1. PbCdSSe in P6₃mc, no. 186, -0.75% [0001] uniaxial strain: PBE elastic strain energy 0.360 meV/atom, tension-positive uniaxial stress -0.424 GPa
2. BaPbHf₂O₆ in Cm, no. 8: PBEsol (remark: doubtful: it relaxed to a cell whose proportions differ from the given one's by over 8%) conduction-band effective mass 0.95 m_e
3. NaSrP in P6̄2m, no. 189: PET-MAD-S 1.6 (machine-learned potential) mean atomic volume 25.3 Å³/atom
4. WMoS₄ in Cm, no. 8, -1.2% (100) biaxial strain: r²SCAN+D3(BJ) a 15.35 Å, unit cell dimension b 3.133 Å, length of lattice vector c 10.86 Å, mass per unit volume 6.428 g cm⁻³, mean distance to the closest neighbouring atom 2.392 Å, minimum first-shell coordination distance d_min of Mo 2.390 Å
5. Mn₂AsCl in P4mm, no. 99, +1.2% (001) biaxial strain: LDA largest single-site spin moment (m_max) 3.306 Bohr magnetons
6. CsBiZr₂O₆ in P4/mmm, no. 123: MACE-MPA-0+D3(BJ) (machine-learned potential) VRH shear modulus G 40.51 GPa, VRH-averaged elastic modulus E 111.8 GPa, stiffness matrix element C11 254.0 GPa, stiffness matrix element C12 99.58 GPa, stiffness matrix element C13 94.64 GPa, stiffness matrix element C33 325.1 GPa
7. LuAP in Cm, no. 8: r²SCAN mass per unit volume 6.969 g cm⁻³, mean distance to the closest neighbouring atom 1.924 Å, a 12.34 Å, unit cell dimension b 3.099 Å, length of lattice vector c 6.547 Å, interaxial angle β in the conventional cell 107.9 ° [experiment: LuAlO3 (perovskite, Pnma): density = 8.3 g/cm³ (single crystal, Ce-activated)]
8. WMoSe₄ in P6̄m2, no. 187, lattice parameters set to WMoS₄ values: rev-vdW-DF2 mean distance to the closest neighbouring atom 2.507 Å, mean distance between the selenium site and the 3 closest atoms 2.507 Å
9. chalcopyrite copper aluminium diselenide in I4̄2d, no. 122: PW91 calculated energy band gap 0.84 eV [experiment: band gap = 2.7 eV (chalcopyrite, direct)]
10. TaNbSe₃ in P2₁/m, no. 11, +3% [010] uniaxial strain: PBE mean atomic volume 20.8 Å³/atom
11. MoPtNi in Imm2: MACE-MPA-0 (machine-learned potential) VRH shear modulus G 122.3 GPa, VRH-averaged elastic modulus E 320.4 GPa, Poisson's ratio (Voigt–Reuss–Hill average) 0.310, isotropic aggregate VP 5.675 km s⁻¹, S-wave velocity of the polycrystalline material 2.976 km s⁻¹, θD^el 410.9 K
12. pyrochlore La2Ti2O7 in Fd-3m, +2% biaxial strain in the (001) plane, other dimensions held: r²SCAN calculated lowest direct bandgap 3.092 eV [experiment: unstrained La2Ti2O7 (P21): optical gap = 4.0 eV]
13. TiSF2 in P4/mmm: PET-OMAD-S (machine-learned potential) stiffness matrix element C44 34.22 GPa, Poisson's ratio (Voigt–Reuss–Hill average) 0.275, isotropic aggregate VP 7.691 km s⁻¹, S-wave velocity of the polycrystalline material 4.282 km s⁻¹, θD^el 547.9 K
14. NaSbSeTe, sheet, -1.2% uniaxial strain along a shortest lattice vector: PBEsol a 4.176 Å, unit cell dimension b 4.290 Å, mean distance to the closest neighbouring atom 2.744 Å, separation of the outermost nuclei along the surface normal 9.567 Å, minimum first-shell coordination distance d_min of Na 2.993 Å, longest Na bond length in the first coordination shell 3.290 Å
15. ScMoGa₂ in Pmm2, no. 25: SCAN density of electronic states g(E) within roughly 0.2 eV on either side of the Fermi level 0.596 states/eV per atom, mean carrier speed at the Fermi energy 3.391 10⁵ m/s
16. YAsSe₂Te₂ in P6̄m2, no. 187: PBE (remark: doubtful: it includes the strain energy of another functional's geometry) formation enthalpy -0.53 eV/atom
17. CSn₂N₄ in Pm, no. 6: PET-MAD-S 1.6 (machine-learned potential) formation enthalpy 0.67 eV/atom
18. Cs₂CdHgF₆ in Fm3̄m, no. 225: PET-MAD-S 1.6 (machine-learned potential) formation enthalpy -2.49 eV/atom
19. TiS in P63/mmc, +3% uniaxial strain along [11-20]: SevenNet-0 (machine-learned potential) lowest optical-branch frequency at the BZ center (negative for an imaginary mode) 169.1 1/cm
20. C₇Sn in Cm, no. 8: PBEsol mass per unit volume 4.084 g cm⁻³, mean distance to the closest neighbouring atom 1.531 Å, a 9.241 Å, unit cell dimension b 2.528 Å, length of lattice vector c 7.593 Å, interaxial angle β in the conventional cell 111.6 °
21. Nb₄CN₂ in I4/mmm, no. 139, +0.75% (001) biaxial strain: PBE density of electronic states g(E) within roughly 0.2 eV on either side of the Fermi level 0.475 states/eV per atom, elastic strain energy 2.456 meV/atom, average in-plane stress (σxx + σyy)/2 (tensile > 0) 4.428 GPa
22. CuGaF₂Cl₂ in P4mm, no. 99: PBE+D3(BJ) mass per unit volume 3.427 g cm⁻³, a 3.761 Å
23. Cu2O in Pn-3m, +4.5% uniaxial strain along [110], other dimensions held: HSE06 calculated lowest direct bandgap 1.912 eV [experiment: unstrained Cu2O (cubic, Pn-3m): band gap = 2.17 eV (298 K)]
24. MnCuCd2 in P4/mmm, -1.2% biaxial strain in the (001) plane: PBE mean atomic volume 17.2 Å³/atom